* Cu (Fm-3m), substitutional Au on the Cu site at the maximum of the generalized stacking fault energy (GSFE) curve for 1/2[1-10] slip on the (110) plane: PBEsol on r2SCAN geometries (remark: not checked against measurements) segregation energy at the site closest to the fault plane (negative = bound) 0.011 eV, E_seg at the most stable site near the fault, negative for binding -0.031 eV
* Al3Sc (Pm-3m), Sc on Al's site at the antiphase boundary on (111), with a shift of 1/2[1-10]: RPBE on rescaled r2SCAN geometries (VASP) (remark: not checked against measurements) segregation energy at the site closest to the fault plane (negative = bound) -0.236 eV, E_seg at the most stable site near the fault, negative for binding -1.207 eV
* AlAs (F-43m), Se substituting for As at the (110) antiphase boundary, with an in-plane translation away from the ideal structure, q = +1: HSE06 on r2SCAN geometries (remark: not checked against measurements) segregation energy at the site closest to the fault plane (negative = bound) 0.452 eV, E_seg at the most stable site near the fault, negative for binding -0.058 eV
* Rh (Fm-3m), P on Rh's site at the top of the slip by 1/6[11-2] on (111): r²SCAN (remark: not checked against measurements) segregation energy at the site closest to the fault plane (negative = bound) -0.290 eV, Δγ per 1% of sites (dilute random solution estimate) -21.4 mJ/m²
* GaN (P63mc), beryllium on a gallium site at an I2-type (0001) stacking fault, net charge -1 e: PBEsol on r2SCAN geometries (remark: not checked against measurements) dopant segregation energy at the site closest to the fault plane, taken from the side of the polar fault with the lower dopant energy, negative values meaning segregation is favored 0.089 eV, minimum segregation energy over sites near the planar fault, for the side of the polar fault on which the defect has the lower energy, negative if bound to the fault 0.014 eV
* SiC (P63mc), Pb on Si's site at the single Shockley stacking fault (4,2) on (0001), 6H polytype, Zhdanov numbers counted towards the Si face, charge 0: HSE06 on r2SCAN geometries (remark: not checked against measurements) segregation energy at the site closest to the fault plane (negative = bound) 0.053 eV, E_seg at the most stable site near the fault, negative for binding 0.000 eV
* GaSb (F-43m), Tl on Ga's site at the antiphase boundary on (110), charge 0: HSE06 on r2SCAN geometries (VASP) (remark: not checked against measurements) segregation energy at the site closest to the fault plane (negative = bound) -0.067 eV
* one Zn atom filling a single Co vacancy 0.9 Å beneath the Co/Si-terminated (100) facet of CoSi, zinc relaxes away from the ideal site: rev-vdW-DF2 (remark: this method missed its lab check on pure metals) segregation energy ΔE_seg referenced to a like site 4.3 Å beneath the surface (negative values favour this site) -1.14 eV
* one As atom replacing one Si atom 1.5 Å under the Si-terminated (011) face of IrSi, unit cell with b < a < c: BEEF-vdW on rescaled rev-vdW-DF2 geometries (remark: the same calculation in rev-vdW-DF2 missed its lab check on pure metals; reference state: a whole plane shifted sideways, so it may depend on the slab's size) segregation energy ΔE_seg referenced to a like site 4.5 Å beneath the surface (negative values favour this site) -0.05 eV
* As in place of one N atom 2.1 Å below the TiN(100) surface: BEEF-vdW on rescaled rev-vdW-DF2 geometries (remark: the same calculation in rev-vdW-DF2 missed its lab check on pure metals; reference state: run without spin, though it may be magnetic) segregation energy ΔE_seg referenced to a like site 4.3 Å beneath the surface (negative values favour this site) -0.10 eV
* RuAl (Pm-3m), Ta substituting for Al at the (112) antiphase boundary, 1/2[11-1] translation, with the structure then moved off ideal parallel to the fault plane: PBEsol on r2SCAN geometries (remark: not checked against measurements; may be too low, as whole planes slid) segregation energy at the site closest to the fault plane (negative = bound) 0.457 eV, E_seg at the most stable site near the fault, negative for binding 0.237 eV
* AlN (P63mc), Mn_Al at the inversion domain boundary with the IDB* structure on the (10-10) plane, net charge -1 e: r²SCAN (remark: not checked against measurements) segregation energy at the site closest to the fault plane (negative = bound) -0.035 eV, E_seg at the most stable site near the fault, negative for binding -0.037 eV
* Ru (P63/mmc), Sn on Ru's site at the coherent twin boundary on (10-12): PBEsol on r2SCAN geometries (remark: not checked against measurements; the reference site may not be converged) segregation energy E_seg at the fault-plane site with the smaller atomic volume, negative if segregation is favourable -0.074 eV, E_seg at the most stable site near the fault, negative for binding -0.513 eV
* Au (Fm-3m), P on Au's site at the top of the slip by 1/6[11-2] on (111): RPBE on r2SCAN geometries (remark: not checked against measurements; a lower structure may be missing) segregation energy at the site closest to the fault plane (negative = bound) -0.082 eV
* Ge (Fd-3m), Bi_Ge at the (111) extrinsic stacking fault, net charge 0, dopant plus its carrier, as at high doping levels: PBEsol on rescaled r2SCAN geometries (VASP) (remark: not checked against measurements) segregation energy at the site closest to the fault plane (negative = bound) -0.001 eV, E_seg at the most stable site near the fault, negative for binding -0.067 eV
* NiSi(111) slab with one O atom substituted at the Si site 2.5 Å below its Ni/Si-terminated surface, off-site relaxation of O, indices for a cell with b < a < c: RPBE on rescaled rev-vdW-DF2 geometries (remark: the same calculation in rev-vdW-DF2 missed its lab check on pure metals; a whole plane shifted sideways, so it may depend on the slab's size; metastable, as the impurity lies over 1 eV lower away from the site; reference state: a whole plane shifted sideways, so it may depend on the slab's size) segregation energy ΔE_seg referenced to a like site 4.9 Å beneath the surface (negative values favour this site) -0.02 eV
* TiSi2 (Fddd), Pt substituting for Ti at the (001) stacking fault, R = 1/4[110], b < a < c setting: r²SCAN (remark: not checked against measurements) segregation energy at the site closest to the fault plane (negative = bound) -0.275 eV
* Ag (Fm-3m), W on Ag's site at the top of the slip by 1/6[11-2] on (111): RPBE on r2SCAN geometries (remark: not checked against measurements) segregation energy at the site closest to the fault plane (negative = bound) 0.072 eV, E_seg at the most stable site near the fault, negative for binding 0.001 eV
* Si (Fd-3m), interstitial cobalt atom at an extrinsic-type stacking fault lying in the (111) plane, net charge +1 e: HSE06 on r2SCAN geometries (remark: not checked against measurements) E_seg at the lowest-energy site in or beside the fault (negative means bound) -0.018 eV
* CdTe (F-43m), Li_Cd at the (111) CTB, rotational twin, charge state -1: HSE06 on r2SCAN geometries (remark: not checked against measurements) dopant segregation energy at the site closest to the fault plane, taken from the side of the polar fault with the lower dopant energy, negative values meaning segregation is favored 0.004 eV, minimum segregation energy over sites near the planar fault, for the side of the polar fault on which the defect has the lower energy, negative if bound to the fault -0.001 eV
* Hf (P63/mmc), Ti on Hf's site at the I2 stacking fault on (0001): RPBE on r2SCAN geometries (remark: not checked against measurements) segregation energy at the site closest to the fault plane (negative = bound) 0.022 eV, E_seg at the most stable site near the fault, negative for binding -0.017 eV
* AlSb (F-43m), substitutional Zr on the Al site at the (111) intrinsic stacking fault, net charge +1 e: HSE06 on r2SCAN geometries (VASP) (remark: not checked against measurements; uncertain by about 0.005 eV from the potential step across the fault) dopant segregation energy at the site closest to the fault plane, taken from the side of the polar fault with the lower dopant energy, negative values meaning segregation is favored -0.090 eV
* Si in place of one Ni atom in the top plane of the Ni-terminated δ-Ni2Si(100) surface, axes b < a < c: rev-vdW-DF2 (remark: this method missed its lab check on pure metals) segregation energy ΔE_seg referenced to a like site 4.4 Å beneath the surface (negative values favour this site) -1.53 eV
* GaAs (F-43m), Sn_As at the (111) CTB, rotational twin, charge state -1: PBEsol on rescaled r2SCAN geometries (VASP) (remark: not checked against measurements; uncertain by about 0.005 eV from the potential step across the fault) dopant segregation energy at the site closest to the fault plane, taken from the side of the polar fault with the lower dopant energy, negative values meaning segregation is favored -0.008 eV